Calculated properties

With r2SCAN meta-GGA, we obtain for PNO (P-4, no. 81) a lowest optical phonon at the zone centre (negative if imaginary) of 87.77 cm⁻¹, a mean lattice thermal conductivity at 300 K of 39.85 W/(m K), a lattice thermal conductivity across the c axis at 300 K of 43.96 W/(m K), a lattice thermal conductivity along the c axis at 300 K of 31.63 W/(m K) and a mean lattice thermal conductivity at 300 K with a single isotope of each element of 39.88 W/(m K).
With r2SCAN meta-GGA, we obtain for ordered MgS0.25Te0.75 (Cm, no. 8) (under biaxial strain of +1% in the (001) plane) a lattice constant a of 14.83 Å, a lattice constant b of 4.471 Å, a lattice constant c of 7.597 Å, a density of 3.441 g/cm³, a mean distance to the nearest neighbour of 2.635 Å and a shortest distance from S to its first shell of neighbours of 2.477 Å.
With LDA+U, we obtain for VGaF6 (R-3, no. 148) (under biaxial strain of +1.5% in the (0001) plane) a magnetic moment of 0.2 μB/atom.
Calculations on ordered SnS0.4Te0.6 (Cm, no. 8) (under biaxial strain of -1% in the (001) plane) with SevenNet-0 (machine-learned potential) (remark: doubtful: it relaxed to a cell whose proportions differ from the given one's by over 8%) yield a lowest optical phonon at the zone centre (negative if imaginary) of 26.98 cm⁻¹.
Calculations on La2Ag2O5 (C2/m, no. 12) with HSE06 hybrid DFT yield a density of states within about 0.2 eV of the Fermi level of 0.189 states/eV per atom.
With BEEF-vdW, we obtain for CsKZrF6 (P312, no. 149) a formation energy of -3.5 eV/atom.
With GGA-PBEsol, we obtain for ordered Mg0.375Cd0.125Zn0.5Se (P3m1, no. 156) a lowest optical phonon at the zone centre (negative if imaginary) of 20.82 cm⁻¹.
Calculations on Co7Al (Fm-3m, no. 225) (uniaxially strained by -0.75% along [001]) with PET-OMat-S (machine-learned potential) yield an energy relative to the unstrained cell of 0.155 meV/atom and a uniaxial stress, positive in tension of -0.660 GPa.
Calculations on ordered LaGe0.5Si0.5 (Amm2, no. 38) with HSE06 hybrid DFT yield a density of states within about 0.2 eV of the Fermi level of 0.651 states/eV per atom and a mean Fermi velocity of 3.607 10⁵ m/s.
With HSE06 hybrid DFT, we obtain for YAu2Ga2 (I4/mmm) a formation energy of -0.6 eV/atom.
With r2SCAN meta-GGA, we obtain for Cu6TaVS8 (P-4m2) a formation energy of -0.7 eV/atom.
With r2SCAN meta-GGA, we obtain for W3TiC4 (Pmm2, no. 25) an electron-phonon coupling constant λ of 1.056 and an electrons' mean free path at 300 K of 2.583 nm.
With GFN1-xTB (tight binding), we obtain for ordered PbSe0.5S0.25Te0.25 (Cm, no. 8) (+2% uniaxial deformation along [001], cell otherwise fixed) (remark: without LO-TO splitting) a highest zone-center phonon of 243 cm-1.
With r²SCAN+SOC, we obtain for PtPdTe3S (P3m1, no. 156) a density of states within about 0.2 eV of the Fermi level of 0.501 states/eV per atom.
Calculations on Al3Rh3NiPd2Zn3 (Imm2, no. 44) with AM05 yield a calculated band gap of 0.0 eV.
With HSEsol, we obtain for Ca2IrZnC (P4/mmm) a calculated band gap of 0.0 eV.
Calculations on In3Ga3Sb4As2 (P3m1, no. 156) with GGA-PBEsol yield a volume of 29 Å³/atom.
Calculations on CaPdAlGe (R3m) with DFT-LDA yield a calculated band gap of 0.0 eV.
Calculations on TiNiIrAl (F-43m, no. 216) (under an applied pressure of 8 GPa) with HSE06 hybrid DFT (remark: without LO-TO splitting) yield a highest zone-center phonon of 341 cm-1.
With r2SCAN meta-GGA, we obtain for In3Al2AsN2P2 (Cm, no. 8) a volume of 19 Å³/atom.
Calculations on LuBiO3 (R-3, no. 148) (under an applied pressure of 4 GPa) with r2SCAN meta-GGA yield a volume of 14 Å³/atom.
With PBEsol+DMFT, we obtain for NiGa2S4 (C2/m) (-4.5% uniaxial strain along [010]) a largest lasting moment of a d shell in the paramagnet of 1.751 μB and a largest instantaneous moment of a d shell of 1.833 μB.
Calculations on calcium pyroantimonate (P-1, no. 2) with PBEsol+U yield an electron effective mass of 0.39 m_e.
Calculations on Hf2Nb2In (I4/mmm, no. 139) with GGA-PBEsol yield a resistivity at 300 K of 31 μΩ cm.